First-principles data

formula & symmetry & case & method & remark & result & expt. \\
\hline
TiMoCo6 & P-6m2, hexagonal & H_i[0], 24-atom host supercell & AM05 & - & D(E) averaged from about 0.4 eV below to about 0.4 eV above EF 1.065 states/eV per atom & - \\
Hg5SSe2Te2 & R3m & - & Stillinger-Weber (force field) & - & softest optical mode frequency at q = 0 (negative if unstable) 23.59 cm^-1 & - \\
Hf3SSe5 & P3m1, trigonal & Va_S[0], relative to the pure elements, supercell of 63 atoms & DFT (PBE) & doubtful: it includes the strain energy of another functional's geometry & formation energy 3.77 eV & - \\
HfZrO4 & Pmmn, orthorhombic & (010) slab, 3.6 Å slab & CHGNet 0.3.0 (machine-learned potential) & - & surface energy 0.69 J/m² & - \\
Fe2Se3O9 & P63/m, hexagonal & Va_Fe[0], 28-atom host supercell & DFT (PBEsol) & not the ground state & total magnetization of the cell 6 μB; highest spin moment of any atom 1.901 μB & - \\
PtAl & P4/mmm, tetragonal & - & DFT (PBEsol) & - & D(E) averaged from about 0.2 eV below to about 0.2 eV above EF 0.344 states/eV per atom; average vF 8.860 10⁵ m/s & - \\
Sc3AlInN5 & Cm & - & r2SCAN meta-GGA & - & electron band mass 0.58 mₑ & - \\
wurtzite InN & P63mc, hexagonal & (11-20) slab, 5.3 Å slab & DFT (PBE) & - & E_vac − E_CBM 4.76 eV & InN (P63mc): electron affinity 5.7 eV \\